compound  symmetry  system  method  remark  co-adsorption energy of neighbouring N2 fragments from a machine-learning interatomic potential at its own optimised geometries [eV]
LaIrIn  P-62m, No. 189  (11-21) facet  PET-MAD, on structures that it relaxed and DFT didn't  on the LaIr side of (11−21), nearest to In and Ir  0.17
La2RhCuAs2  P-6m2, No. 187  (10-12) facet  PET-MAD, on structures that it relaxed and DFT didn't  on the CuAs side of (10−12), nearest to As and Cu  0.08
Zr2RuPtAs2  P2_1/m, No. 11  (001) facet  PET-MAD, on structures that it relaxed and DFT didn't  on (001), nearest to Zr  -0.57
ZrMoRu2P2  P21/m  (101) surface  PET-MAD, on structures that it relaxed and DFT didn't  on (101), nearest to P and Zr  -0.30
ThRhSn  P-62m, No. 189  (11-21) facet  PET-MAD, on structures that it relaxed and DFT didn't  on the RhSn side of (11−21), nearest to Rh and Sn  -1.11
TiMoRu2P2  P2_1/m, No. 11  (100) facet  PET-MAD, on structures that it relaxed and DFT didn't  on (100), nearest to Ru and Ti  -1.51